When a neutral missing arsenic atom (v_As) in Sb3As (R-3m, no. 166) (biaxially strained by +1.5% in the (0001) plane, supercell of 32 atoms, arsenic-rich) is calculated with DFT (PBE), the formation enthalpy is 1.35 eV.
When neutral hydrogen at an interstitial site (H_i) in MoSSe (P-6m2, no. 187) (24-atom cell, chemical potentials of the pure elements) is calculated with PBE+D3(BJ), the formation enthalpy is 0.90 eV.
When a neutral cadmium interstitial (Cd_i) in ordered Mg0.25Cd0.25Zn0.5O (P3m1, no. 156) (32-atom cell, chemical potentials of the pure elements) is calculated with DFT (PBEsol), the formation enthalpy is 2.90 eV.
We ran DFT (PBEsol) on a neutral nickel-on-aluminum antisite defect (Ni_Al) in NiCuAl (P3m1, no. 156) (27-atom cell, chemical potentials of the pure elements) and found that its formation enthalpy is -0.48 eV.
We ran r2SCAN meta-GGA on a neutral zinc-on-germanium antisite defect (Zn_Ge) in zinc germanium phosphide (ZnGeP2) (P-4m2, no. 115) (32-atom cell, chemical potentials of the pure elements) and found that its formation enthalpy is 0.75 eV.
When a neutral missing tin atom (v_Sn) in ordered Sn0.125Si0.875 (P-43m, no. 215) (in the silicon-rich limit, using a cell of 32 atoms) is calculated with PET-OMat-S (machine-learned potential), the formation enthalpy is 3.79 eV.
When a neutral rhenium vacancy (v_Re) in hcp rhenium (36-atom cell, chemical potentials of the pure elements) is calculated with CHGNet 0.3.0 (machine-learned potential), the formation enthalpy is 1.15 eV.
When a neutral missing yttrium atom (v_Y) in C15 YIr2 (Fd-3m, no. 227) (in the yttrium-rich limit, using a cell of 24 atoms) is calculated with r2SCAN meta-GGA, the formation enthalpy is 3.52 eV.
We ran MACE-MPA-0 (machine-learned potential) on a neutral missing tellurium atom (v_Te) (site 3 of 5) in GST (Ge2Sb2Te5) (Cm, no. 8) (36-atom cell, chemical potentials of the pure elements) and found that its formation enthalpy is 1.02 eV.
When a neutral missing zinc atom (v_Zn) (site 1 of 3) in ordered Mg0.375Zn0.625O (Amm2, no. 38) (32-atom cell, chemical potentials of the pure elements) is calculated with MACE-MPA-0 (machine-learned potential), the formation enthalpy is 4.50 eV.
We ran r2SCAN meta-GGA on a neutral C interstitial in CsSrGa4H4 (P2/m) (40-atom cell, from the pure elements) and found that its formation enthalpy is 2.00 eV.
When a neutral S vacancy (site 3 of 3) in CdHg4S5 (I-4m2) (30-atom cell, from the pure elements) is calculated with DFT-LDA (remark: doubtful: it includes the strain energy of another functional's geometry), the formation enthalpy is 3.40 eV.